* Heusler TiFe2Sn [Fm-3m], (110) surface, 8.4 Å film: GGA-PBEsol density of states within about 0.2 eV of the Fermi level 1.004 states/eV per atom, spin polarisation near the Fermi level -50.27 %, largest spin moment on one atom 1.431 μB
* ZnAl2 [P-3m1], (10-10) surface, 9.7 Å film: r2SCAN+D4 density of states within about 0.2 eV of the Fermi level 0.336 states/eV per atom
* Ta2PdS6 [C2/m], sheet, 1 layer: GGA-PBE (remark: doubtful: the k-mesh, or the interpolation on it, may be too coarse) density of states within about 0.2 eV of the Fermi level 0.151 states/eV per atom
* CuO (101) surface [P4$_{2}$/mmc], 5.0 Å thick layer: GGA-PBEsol density of states within about 0.2 eV of the Fermi level 0.655 states/eV per atom
* B20 NiSi: GGA-PBE density of states within about 0.2 eV of the Fermi level 0.335 states/eV per atom
* AsFeLi [P4/nmm]: GGA-PBEsol density of states within about 0.2 eV of the Fermi level 0.603 states/eV per atom, spin polarisation near the Fermi level -43.67 %, largest spin moment on one atom 0.360 μB
* Rh (111) surface, 6.6 Å thick layer: GGA-PBEsol density of states within about 0.2 eV of the Fermi level 1.680 states/eV per atom
* B19 IrW: GGA-PBEsol density of states within about 0.2 eV of the Fermi level 0.622 states/eV per atom, mean Fermi velocity 5.403 10⁵ m/s
* TaTiW$_{2}$ [Cmm2]: GGA-PBE density of states within about 0.2 eV of the Fermi level 1.175 states/eV per atom, mean Fermi velocity 3.465 10⁵ m/s, shear modulus (Hill average) 69.92 GPa, Young's modulus (Hill average) 189.0 GPa, Poisson's ratio (Hill average) 0.351, longitudinal speed of sound in a polycrystal 4.542 km/s
* ordered Ta$_{0.5}$Nb$_{0.5}$C (11-20) surface [R-3m], 7.9 Å thick layer: GGA-PBEsol density of states within about 0.2 eV of the Fermi level 0.490 states/eV per atom
* CCrN$_{2}$Nb$_{2}$ [Imm2]: r²SCAN density of states within about 0.2 eV of the Fermi level 0.423 states/eV per atom, spin polarisation near the Fermi level 23.26 %, largest spin moment on one atom 2.712 μB
* FeMnPt (11-20) surface [P3m1], 5.1 Å thick layer: LDA (remark: doubtful: the differences between the cells may be largely numerical noise or rounding) density of states within about 0.2 eV of the Fermi level 1.475 states/eV per atom